crystal & space group & system & method & remark & result \\
\hline
Ni6Ag2SnPb11 & Pm & - & SOGGA & - & calculated band gap 0.0 eV \\
BaCuO$_4$ (barium copper oxide) & P-1 & - & DFT (PBEsol) & - & volume 14 Å³ per atom \\
Ba$_2$Ag$_4$Sn$_3$Bi intermetallic & P-4m2 & neutral barium-on-silver antisite defect (Ba$_{\mathrm{Ag}}$) (site 2 of 3), 30 atoms per supercell & DFT (r2SCAN) & - & density of states within about 0.4 eV of the Fermi level 0.449 states/eV per atom \\
Na2Ti6O13 & C2/m & neutral Ti-on-Na antisite, 42-atom cell, from the pure elements & r2SCAN+D3(BJ)-ATM & - & formation energy 1.5 eV \\
GaAl$_3$P$_3$Sb & P3m1 & tin dopant on a gallium site (Sn$_{\mathrm{Ga}}$), substitution level 1/4 & DFT (r2SCAN) & - & calculated gap between filled and empty levels 0.000 eV \\
Ca$_2$Ir$_4$NiP$_3$ (calcium iridium nickel phosphide) & P-4m2 & copper dopant on an iridium site (Cu$_{\mathrm{Ir}}$) (site 3 of 3), substitution level 1/12 & MACE-MPA-0 (machine-learned potential) & - & substitution energy 0.1 eV \\
La$_3$Pt$_2$NiSn$_3$ intermetallic & - & film with its surfaces parallel to the (10-10) planes, approximately 13 Å thick, indexed in the ordered unit cell, with Y on the outermost La sites & hybrid DFT (HSE06) & - & work function 3.4 eV \\
Al$_5$P$_4$Sb & Cm & - & hybrid DFT (HSE06) & - & calculated widest gap near the Fermi level 1.252 eV; calculated gap between filled and empty levels 1.252 eV \\
TiRuO3 & P21/m & (010) surface, 11.0 Å film & PBEsol+U & - & electron affinity 3.8 eV \\
lithium hexafluoroniobate & R-3 & oxygen dopant on a fluorine site (O$_{\mathrm{F}}$), doped with 4.17% oxygen & DFT (PBEsol) & - & lattice constant a 5.503 Å; lattice constant c 13.52 Å; mean distance from the doped site to its 2 nearest neighbours 1.994 Å; change in volume per atom -0.701 % \\
TiV$_2$Ru intermetallic & F-43m & (110) surface, d$_{slab}$ = 8.5 Å & hybrid DFT (HSE06) & - & work function 4.6 eV \\
Ni$_3$AuSb$_8$ (nickel gold antimonide) & R-3 & - & r2SCAN+rVV10 & - & formation energy -0.2 eV per atom \\
K$_2$HgSeTe & P2$_1$/m & (100) surface, d$_{slab}$ = 15.9 Å & hybrid DFT (HSE06) & - & ionization energy 4.2 eV \\
Y3Sc4AlN8 & P2 & neutral N vacancy (next to 1 Al, 2 Sc and 3 Y), 32-atom cell & DFT (r2SCAN) & - & mean outward shift of the defect site's first shell of neighbours 0.073 Å; largest shift of a host atom 0.230 Å \\
Mg14YSn & Amm2 & - & rSCAN & - & density of states within about 0.4 eV of the Fermi level 0.421 states/eV per atom \\
Ag$_2$SnSb (silver tin antimonide) & P2$_1$/m & neutral tin-on-silver antisite defect (Sn$_{\mathrm{Ag}}$) (site 1 of 2), relative to the pure elements, supercell of 32 atoms & PET-MAD-S 1.6 (machine-learned potential) & - & formation energy 0.4 eV \\
CaMgTaN$_3$ (calcium magnesium tantalum nitride) & P2$_1$/m & (001) surface, d$_{slab}$ = 7.7 Å & BEEF-vdW & - & electron affinity 3.7 eV \\
CaRhN (calcium rhodium nitride) & P4/mmm & (110) surface, d$_{slab}$ = 7.5 Å & DFT (PBEsol) & - & surface energy 0.8 J/m² \\
rock-salt lead telluride & Fm-3m & tin dopant on a lead site (Sn$_{\mathrm{Pb}}$), substitution level 1/16 & DFT (r2SCAN) & - & lattice constant a 6.527 Å; mean distance from the doped site to its 6 nearest neighbours 3.225 Å; change in volume per atom -0.417 % \\
GdPt$_2$Ge$_2$ (gadolinium platinum germanide) & P4/nmm & (100) surface, d$_{slab}$ = 6.4 Å & DFT (PBEsol) & - & mean distance to the nearest neighbour 2.579 Å; distance between the film's outermost nuclei 4.783 Å; shortest distance between two atoms 2.421 Å \\
NbMo5 & C2/m & (010) surface, 4.5 Å film & r2SCAN+SOC & - & density of states within about 0.2 eV of the Fermi level 1.145 states/eV per atom \\
Hf$_3$TaSe$_8$ (hafnium tantalum selenide) & P-3m1 & neutral tantalum self-interstitial (Ta$_{\mathrm{i}}$), relative to the pure elements, supercell of 36 atoms & r2SCAN+D3(BJ) & - & formation energy 1.2 eV \\
Pd$_5$Cu$_4$ intermetallic & I4/mmm & neutral oxygen interstitial defect (O$_{\mathrm{i}}$), 27 atoms per supercell & hybrid DFT (HSE06) & - & density of states within about 0.4 eV of the Fermi level 0.461 states/eV per atom \\
Ti$_2$TaNbO$_8$ (titanium tantalum niobium oxide) & Cm & chlorine dopant on an oxygen site (Cl$_{\mathrm{O}}$) (site 1 of 8), substitution level 1/32 & hybrid DFT (HSE06) & doubtful: the cell isn't fully relaxed & density of states within about 0.4 eV of the Fermi level 0.123 states/eV per atom \\
Zr$_2$PtPdGa$_2$ intermetallic & P-6m2 & neutral zirconium monovacancy (V$_{\mathrm{Zr}}$), relative to the pure elements, supercell of 36 atoms & PET-OMat-S (machine-learned potential) & - & formation energy 2.2 eV \\
Ti$_2$Nb$_2$C$_3$ (titanium niobium carbide) & C2/m & (001) surface, d$_{slab}$ = 10.5 Å & DFT (PBEsol) & - & work function 3.5 eV \\
Ni$_2$PtF$_8$ (nickel platinum fluoride) & C2/m & (001) surface, d$_{slab}$ = 8.3 Å & HISS & not the ground state & electron affinity 4.6 eV \\
Ti$_5$In$_4$Al intermetallic & P4/mmm & - & PET-OMAD-S (machine-learned potential) & - & volume 18 Å³ per atom \\
In$_4$Al$_4$P$_3$As$_5$ & Cm & cadmium dopant on an indium site (Cd$_{\mathrm{In}}$) (site 2 of 4), substitution level 1/8 & DFT (PBEsol) & - & substitution energy 0.7 eV \\
ScAlN$_2$ (scandium aluminum nitride) & Pmc2$_1$ & neutral aluminum monovacancy (V$_{\mathrm{Al}}$), 32 atoms per supercell & AK13 & - & calculated widest gap near the Fermi level 1.903 eV; calculated gap between filled and empty levels 0.651 eV \\
YGa$_2$Sb (yttrium gallium antimonide) & P4/mmm & aluminum dopant on an antimony site (Al$_{\mathrm{Sb}}$), substitution level 1/8 & DFT (LDA) & doubtful: it includes the strain energy of another functional's geometry & substitution energy 0.1 eV \\
Li$_2$OsCl$_6$ (lithium osmium chloride) & R-3 & aluminum dopant on an osmium site (Al$_{\mathrm{Os}}$), substitution level 1/4 & r2SCAN+D3(BJ) & - & substitution energy -4.8 eV \\